DFT results

a-InZnO (In:Zn = 1:3), Zn atom (neighbours O at 1.93, 1.95 and 2.07 Å; H at 1.77 Å; nearest metal Zn at 2.96 Å; 1.77 Å from the defect) at an O vacancy holding one H (charge +1; as H on metal; the missing O was bonded to 3 In and 1 Zn; nearest metals Zn at 2.0 Å, In at 2.1 Å, In at 2.2 Å, In at 2.7 Å and Zn at 2.8 Å)
functional: HSE06 on r2SCAN geometries
remark: such values missed their lab check; a learned potential made the glass
⁶⁷Zn quadrupolar coupling constant C_Q: 24.9 MHz
quadrupolar asymmetry parameter η_Q: 0.69

amorphous In-Ga-Zn oxide (In:Ga:Zn = 1:1:2), Zn atom (bonded to 4 O; 3.49 Å from the defect) at an O vacancy holding two H (charge +2; as one H on metal and a hydroxyl; the missing O was bonded to 2 In and 2 Zn; nearest metals In at 2.0 Å, Zn at 2.5 Å, In at 2.8 Å, Zn at 3.1 Å and Zn at 3.5 Å)
functional: r2SCAN
remark: such values missed their lab check; a learned potential made the glass
⁶⁷Zn quadrupolar coupling constant C_Q: 29.8 MHz
quadrupolar asymmetry parameter η_Q: 0.55

a-InGaZnO4, Zn atom (neighbours O at 1.88, 1.98 and 2.06 Å; H at 1.71 Å; nearest metal Ga at 2.81 Å; 1.71 Å from the defect) at an O vacancy holding one H (charge +1; as H on metal; the missing O was bonded to 1 Ga and 2 Zn; nearest metals Zn at 1.9 Å, Zn at 2.1 Å, Ga at 2.1 Å, Zn at 2.8 Å and In at 3.3 Å)
functional: LAK on r2SCAN geometries
remark: such values missed their lab check; a learned potential made the glass; includes a lasting rearrangement of the glass; the sign means little, as η is near 1
⁶⁷Zn quadrupolar coupling constant C_Q: -20.6 MHz
quadrupolar asymmetry parameter η_Q: 0.99

a-InZnO (In:Zn = 1:5), Zn atom (bonded to 4 O at 1.93 to 1.99 Å), non-defective cell, melt-quench realization 1
functional: HSE06 on r2SCAN geometries
remark: such values missed their lab check; a learned potential made the glass
⁶⁷Zn quadrupolar coupling constant C_Q: 15.4 MHz